Simulation summary

We ran rev-vdW-DF2 on CH3 adsorbed on Al/Sc-terminated Al3Sc(111) precovered with 8.6 Cl per nm² (1.16 nm² cell) (remark: this method missed its lab check on clean surfaces) and found that its adsorption energy (negative if bound) is -1.95 eV and its change in adsorption energy from the clean surface (positive if weaker) is 0.22 eV.

When acetic acid adsorbed on α-cristobalite SiO2(101) with 4.9 OCH3 per nm² (molecular adsorption, coverage 0.61 nm⁻²) is calculated with ωB97M-V//r2SCAN+rVV10 (remark: not checked against measurements; distant slab atoms move, so it may depend on the cell's size), the adsorption energy (negative if bound) is -0.61 eV.

When AlH$_{2}$(CH$_{3}$) adsorbed on the ZrAl$_{3}$(110) surface, D0₂₃ structure, Al-terminated is calculated with optB88-vdW//rev-vdW-DF2 (remark: the same calculation in rev-vdW-DF2 missed its lab check), the adsorption energy (negative if bound) is -2.16 eV and the formation energy (against Al(s), CH4(g) and H2(g)) is -0.75 eV.

We ran ωB97M-V//r2SCAN+rVV10 on EtOH adsorbed on bare diamond(100), with symmetric dimers (2×1) (molecular adsorption, coverage 0.99 nm⁻²) (remark: the same calculation in r2SCAN+rVV10 missed its lab check; at best metastable, as a reacted form is lower in r2SCAN+rVV10) and found that its adsorption energy (negative if bound) is -0.41 eV.